PBE predicts that fcc Fe (Fm-3m) has a density of states within about 0.2 eV of the Fermi level of 1.469 states/eV per atom, a mean Fermi velocity of 3.732 10⁵ m/s, a spin polarisation near the Fermi level of 16.95 %, a shear modulus (Hill average) of 140.0 GPa, a Young's modulus (Hill average) of 344.2 GPa and an elastic constant C44 of 184.7 GPa. In experiments on Fe (Fm-3m), the Young's modulus is 120 GPa (austenite (fcc), 1185 K, dynamic technique) and the C44 is 77 GPa (fcc, 1428 K). In experiments on Fe (α, Im-3m), the shear modulus is 82 GPa (293 K).
PBEsol gives Ba2 O6 Ti1 Zr1 (#225) (+1.6% biaxial strain in the (110) plane) a calculated smallest direct gap of 2.213 eV.
PBEsol gives F1 Li1 Nb4 O5 (#123) an energy of formation of -2.3 eV per atom.
PBE predicts that Ag5 Cu1 Sn2 (#6) (+3% uniaxial strain along [100]) has a longest distance from Sn to its first shell of neighbours of 3.105 Å and a mean transverse strain of -1.041 %.